Calculated properties

CaMg5 (Cmmm)
functional: r²SCAN
nearest neighbours (Mg–Mg): 3.05 Å
nearest neighbours (Ca–Mg): 3.30 Å

Cu3(PO4)F3 (R3)
functional: r²SCAN
nearest neighbours (P–O): 1.54 Å
nearest neighbours (Cu–F): 1.85 Å

InMg2Sn (P4/mmm)
functional: r²SCAN
nearest neighbours (Mg–In): 3.16 Å
nearest neighbours (Mg–Sn): 3.16 Å

H7LiMg2Ru (P63/mmc)
functional: r²SCAN shifted to the HSE06 gap
refractive index at 589 nm (across c): 2.06
refractive index at 589 nm (along c): 1.96

Cu2SO4 (Fddd)
functional: GW (G0W0@r²SCAN)
calculated band gap: 3.09 eV

K4O7Si2Zn (P-1)
functional: r²SCAN shifted to the HSE06 gap
refractive index at 589 nm (at 22° from c): 1.56
refractive index at 589 nm (at 13° from a): 1.57
refractive index at 589 nm (at 43° from b): 1.60

GaOCl (Pmmn)
functional: r²SCAN+rVV10
mean electron effective mass: 0.37 electron masses

Ba4La2Cu2O9 (P-4n2)
functional: HSE06
calculated band gap: 3.55 eV

Hf3Pd4Sb4 (Pm)
functional: r²SCAN
states at the Fermi level per eV per atom of its element (Hf 5d): 0.25
states at the Fermi level per eV per atom of its element (Pd 4d): 0.071
states at the Fermi level per eV per atom of its element (Sb 5s): 0.008
states at the Fermi level per eV per atom of its element (Sb 5p): 0.084

AgCu3Sn4Sr2 (P-4m2)
functional: r²SCAN
remark: metallic, and in good metals electrons carry most of the heat
transverse sound speed: 1.86 km/s
mean sound speed: 2.08 km/s
Debye temperature: 219 K
minimum lattice thermal conductivity: 0.51 W/(m K)

Hf2Pd2Zr (P4/mbm)
functional: r²SCAN
nearest neighbours (Hf–Pd): 2.76 Å
nearest neighbours (Zr–Pd): 3.03 Å

Sr2CaPt7B2 (R-3m)
functional: r²SCAN
width of hyperbolic range: 0.00 eV
mean interband ε2 from 800 to 2500 nm: 41

Ag3Au4In (I4/mmm)
functional: r²SCAN
states at Fermi level with spin-orbit coupling: 0.26 per eV per atom

lishizhenite (ZnFe2(SO4)4·14H2O)
functional: r²SCAN+U+rVV10
hole mass (at 9° from the normal to the bc plane): 5.0 m_e
hole mass (at 9° from b): 15 m_e

IrNi4Ta (F-43m)
functional: r²SCAN
net magnetic moment: 0.27 μB per atom

B2Li2O6Sn (P-3)
functional: HSE06
calculated least direct gap: 6.11 eV
calculated band gap with spin-orbit coupling: 5.74 eV
calculated least direct gap with spin-orbit coupling: 6.10 eV

Ca4Pd2Al3 (C2/m)
functional: r²SCAN
electrons per atom (filled shells, Pd 4d): 9.5
band centre from the Fermi level (filled shells, Pd 4d): -3.68 eV
electrons per atom (filled shells, Al 3p): 2.7
band centre from the Fermi level (filled shells, Al 3p): -2.26 eV

Ba3CaPt (P41)
functional: r²SCAN
states at the Fermi level per eV per atom of its element (Ba 5d): 0.80
states at the Fermi level per eV per atom of its element (Ca 3d): 0.43
states at the Fermi level per eV per atom of its element (Pt 5d): 0.053

FHo4Na5O16Si4 (I-4)
functional: r²SCAN
mean electron effective mass: 0.51 electron masses

dysprosium oxysulfide (P-3m1)
functional: r²SCAN
bulk modulus: 132 GPa

Mn9O20Ti (C2/m)
functional: r²SCAN+U
electrons per atom (filled shells, Mn 3d): 4.8
band centre from the valence band top (filled shells, Mn 3d): -3.71 eV
electrons per atom (filled shells, Ti 3d): 1.8
band centre from the valence band top (filled shells, Ti 3d): -3.30 eV
electrons per atom (filled shells, O 2p): 4.8
band centre from the valence band top (filled shells, O 2p): -2.65 eV

Ag3Mg4Ni (P4/mmm)
functional: r²SCAN
wavelength (dip in reflectance): 620 nm
reflectance (dip in reflectance): 64 %

Ti6Co2Ir (Immm)
functional: r²SCAN
plasma frequency: 1.62 eV
rms Fermi velocity: 1.21 ×10⁵ m/s
resistivity times mean free path: 25.6 ×10⁻¹⁶ Ω m²
lowest plasma frequency: 1.57 eV
highest plasma frequency: 1.69 eV
resistivity times mean free path along best axis: 23.9 ×10⁻¹⁶ Ω m²

MgRuB (Cmcm)
functional: r²SCAN
field gradient Vzz (Mg): -1.45 ×10²¹ V/m²
field gradient's asymmetry (Mg): 0.70
quadrupole coupling size (Mg): 6.99 MHz
highest NQR line (Mg): 1.94 MHz
field gradient Vzz (Ru): -4.67 ×10²¹ V/m²
field gradient's asymmetry (Ru): 0.06

Sr2ZnAs2 (P-6m2)
functional: r²SCAN+rVV10
permittivity at 633 nm (ε1): 9.1
permittivity at 633 nm (ε2): 6.9

C13H18Cl2FeN4O (P1)
functional: r²SCAN+rVV10
field gradient Vzz (Fe): 17.5 ×10²¹ V/m²
field gradient's asymmetry (Fe): 0.09
field gradient Vzz (O): -11.7 ×10²¹ V/m²
field gradient's asymmetry (O): 0.75
quadrupole coupling size (O): 7.25 MHz
highest NQR line (O): 2.00 MHz

C5H7BrO2Pd (P-1)
functional: r²SCAN+rVV10 shifted to the HSE06 gap
refractive index at long wavelengths: 1.84
electronic permittivity: 3.40
refractive index at 589 nm: 1.90
birefringence at long wavelengths: 0.233
birefringence at 589 nm: 0.285
Abbe number: 20

GaSiAsSe (P3m1)
functional: r²SCAN+rVV10
electrons per atom (filled shells, Ga 4s): 1.1
band centre from the valence band top (filled shells, Ga 4s): -7.55 eV
electrons per atom (filled shells, Ga 4p): 1.8
electrons per atom (filled shells, Si 3p): 2.6
electrons per atom (filled shells, As 4s): 1.6
band centre from the valence band top (filled shells, As 4s): -10.91 eV

GeO6Ta2 (Cc)
functional: r²SCAN shifted to the HSE06 gap
refractive index at 589 nm (at 41° from c): 2.28
refractive index at 589 nm (along b): 2.30
refractive index at 589 nm (at 41° from a): 2.40

F4InK3 (Pmn21)
functional: r²SCAN + spin-orbit coupling
valence spin splitting: 0.00 meV
conduction spin splitting: 9 meV
conduction spin splitting coefficient α: 0.17 eV Å

Sr2CmO4 (Pbam)
functional: r²SCAN
nearest neighbours (Cm–O): 2.11 Å
nearest neighbours (Sr–O): 2.46 Å

CrPZr (P4/nmm)
functional: r²SCAN
interband ε2 (3 eV): 16
interband ε2 (5 eV): 8.8